First-principles data

BaTiRuAs2 [I-4m2] by GGA-PBEsol => resistivity ρ at 300 K 49 μΩ cm
Nb3W2Mo4 [P-3m1] by r2SCAN meta-GGA => resistivity ρ at 300 K 5 μΩ cm
TiNb2 [Fd-3m] by GGA-PBEsol (remark: doubtful) => resistivity ρ at 300 K 82 μΩ cm
TaNbN [P31m] by GGA-PBEsol => resistivity ρ at 300 K 29 μΩ cm
ordered Ba0.5Sr0.5 [Cmmm] by r2SCAN meta-GGA => resistivity ρ at 300 K 31 μΩ cm
zirconium monogermanide (ZrGe) [Fm-3m] by r2SCAN meta-GGA => resistivity ρ at 300 K 28 μΩ cm; vs expt.: ZrGe (Pnma): resistivity 61.8 μΩ cm (298 K)
SrCuGe2Si [I4mm] by GGA-PBEsol => resistivity ρ at 300 K 14 μΩ cm
ordered Hf0.5Zr1.5Cu [P4mm] by r2SCAN meta-GGA => resistivity ρ at 300 K 35 μΩ cm
RhAu2Zn3 [P4/mmm] by r2SCAN meta-GGA => resistivity ρ at 300 K 9 μΩ cm
TaWRu [Amm2] by r2SCAN meta-GGA => resistivity ρ at 300 K 47 μΩ cm
AgInGa [Ima2], on the lattice of AgInSn by GGA-PBEsol => resistivity ρ at 300 K 36 μΩ cm
W7Cu [C2/m] by GGA-PBEsol => resistivity ρ at 300 K 16 μΩ cm
PdNiGe [P4/nmm], uniaxial strain ∥ [001]: +1% by r2SCAN meta-GGA => resistivity ρ at 300 K 12 μΩ cm
CaPd2Sn [P4/mmm] by GGA-PBEsol => resistivity ρ at 300 K 17 μΩ cm
Sc2Au3In2 [R-3m], cell parameters taken from Sc2Rh3In2 by r2SCAN meta-GGA => resistivity ρ at 300 K 46 μΩ cm
L12 trinickel silicide by r2SCAN meta-GGA (remark: doubtful) => resistivity ρ at 300 K 36 μΩ cm; vs expt.: resistivity 93 μΩ cm (293 K)